Task: estimate the DD-RSH-CAM result for Se-site S in ordered Mg0.5Zn0.5Se in P-4m2 (atomically ordered alloy) (remark: a charge may not be stable).
Answer: transition level (0/+2) above E_v 0.07 eV and transition level (0/+2) below E_c 3.68 eV

Q: What does r2SCAN give for the W–Ca complex (W(Hf)–Ca(Hf)) in monoclinic HfO2 in P2_1/c (global-minimum configuration found for each charge state) (remark: not checked against measurements)?
A: The acceptor level (−1/0) above E_v is 2.72 eV, the pressure coefficient of the energy separation from the VBM up to the (0/-1) level is 11 meV/GPa and the pressure coefficient of E_C − ε(0/-1) is -6 meV/GPa.

Task: estimate the DD-RSH-CAM result for interstitial Mn in monoclinic As2Se3 in P21/c (remark: a lower state may be missing; less sure for a partly filled d or f shell; this method missed its lab check).
Answer: transition level (0/+2) above E_v 1.57 eV and transition level (0/+2) below E_c 0.58 eV

Task: estimate the r2SCAN result for the H–Te complex (H(i)–Te(As)) in ZB GaAs (global-minimum configuration found for each charge state) (remark: the pair may not be bound).
Answer: transition level (0/+2) above E_v 0.12 eV, pressure coefficient of the energy separation from the VBM up to the (+2/0) level -39 meV/GPa and pressure coefficient of E_C − ε(+2/0) 150 meV/GPa

Task: estimate the r2SCAN with HSE06 band edges + a polaron self-interaction correction result for Al-site Cu in ordered Ga0.75Al0.25P in P-43m (atomically ordered alloy) (remark: less sure for a partly filled d or f shell; may be too deep; a charge may not be stable; this method missed its lab check).
Answer: double acceptor level (−2/−1) above E_v 1.14 eV and double acceptor level (−2/−1) below E_c 1.15 eV

Q: What does r2SCAN give for the Zn–Si complex (Zn(Al)–Si(Al)) in alpha-Al2O3 (global-minimum configuration found for each charge state) (remark: its two charges lie on unlike sites or axes; not checked against measurements)?
A: The donor level (0/+1) above E_v is 0.30 eV, the pressure coefficient of the energy separation from the VBM up to the (+1/0) level is 1 meV/GPa and the pressure coefficient of E_C − ε(+1/0) is 49 meV/GPa.

Task: estimate the r2SCAN with HSE06 band edges result for Al-site Co in ordered In0.5Al0.5P in P-4m2 (remark: less sure for a partly filled d or f shell; a charge may not be stable; this method missed its lab check).
Answer: double acceptor level (−2/−1) above E_v 2.17 eV and double acceptor level (−2/−1) below E_c 0.09 eV

Q: What does HISS give for the H–Zn complex (H(i)–Zn(In)) in bixbyite In2O3 in Ia-3 (6-fold O-coordinated In site, mean distance 2.19 Å, total magnetic moment 1 μB for q = +1 and 0 μB for q = 0, metastable configuration for q = 0) (remark: this method missed its lab check)?
A: The donor level (0/+1) above E_v is 1.03 eV and the donor level (0/+1) below E_c is 2.52 eV.

Task: estimate the HSE06 on r2SCAN geometries result for an extra Sb atom in amorphous SiBCN with 8% H (mean over cells' lowest sites) (remark: not checked against measurements; the glass is a bond-switching model; the guest binds to a flaw of the glass in some cells; charge or spin leaves the guest in some cells; an electronic state is unsure).
Answer: transition level (+1/+3) above E_v 1.07 eV and acceptor level (−1/0) above E_v 2.21 eV

Q: What does HSE06 give for Sc-site vanadium in ordered Sc0.125Al0.875N in Cm (atomically ordered alloy) (remark: less sure for a partly filled d or f shell; the host's gap may be too narrow; this method missed its lab check)?
A: The double donor level (+1/+2) above E_v is 1.62 eV, the double donor level (+1/+2) below E_c is 3.72 eV, the donor level (0/+1) above E_v is 2.59 eV, the donor level (0/+1) below E_c is 2.76 eV, the acceptor level (−1/0) above E_v is 4.92 eV and the acceptor level (−1/0) below E_c is 0.42 eV.

Q: What does DD-r2SCAN give for the vacancy–Sc complex (V(O)–Sc(Hf)) in ordered Hf0.5Zr0.5O2 in Pc (O site, 2 Hf + 1 Zr neighbours at a mean 2.11 Å, net moment 1 μB at charge -2 and 0 μB at charge -3, metastable form at charge -2) (remark: the pair isn't bound at some charges)?
A: The triple acceptor level (−3/−2) above E_v is 5.60 eV and the triple acceptor level (−3/−2) below E_c is 0.73 eV.

Q: What does r2SCAN give for the vacancy–Sn complex (V(Si)–Sn(Si)) in α-quartz SiO2 in P3_221 (net spin moment: 1 μB for charge -1, 0 μB for charge -2, metastable defect configuration for charge -2) (remark: the same atoms are lower as another defect; it has rearranged away from the named sites; this method missed its lab check)?
A: The double acceptor level (−2/−1) above E_v is 2.95 eV and the double acceptor level (−2/−1) below E_c is 3.66 eV.

Q: What does DD-r2SCAN give for Cd on Si's site in diamond cubic Si in Fd-3m (net spin 1 μB at charge -1 and 0 μB at charge -2)?
A: The double acceptor level (−2/−1) above E_v is 0.81 eV and the double acceptor level (−2/−1) below E_c is 0.34 eV.
Experiment gives Si (Fd-3m) a defect level above the valence band of 0.55 eV (for Cd, double acceptor, singly charged level) and a defect level below the conduction band of 0.45 eV (for Cd, double acceptor, (-/--), substitutional).

Task: estimate the DD-r2SCAN result for the vacancy–Ca complex (V(Al)–Ca(Al)) in wurtzite AlN in P6_3mc (spin magnetic moments of 0 and 1 μB in charge states 0 and -1, respectively).
Answer: acceptor level (−1/0) above E_v 2.44 eV and acceptor level (−1/0) below E_c 4.20 eV

Q: What does G₀W₀@r2SCAN + r2SCAN+rVV10 relaxation energies give for As-site Nb in monoclinic As2Te3 (4i Wyckoff site, 6 Te neighbours, mean distance 2.87 Å) (remark: not converged with the cell's size; spin-orbit coupling matters here, and is left out; less sure for a partly filled d or f shell; a charge may not be stable; not checked against measurements)?
A: The transition level (−2/+1) above E_v is 0.60 eV.

Task: estimate the HSE06 result for Zr-site Be in m-ZrO2 (net spin moment: 0 μB for charge 0, 1 μB for charge -1, metastable defect configuration for charge -1) (remark: it has rearranged away from the named sites; the same atoms are lower as another defect; one charge is never the lowest (negative U)).
Answer: acceptor level (−1/0) above E_v 2.05 eV and acceptor level (−1/0) below E_c 3.24 eV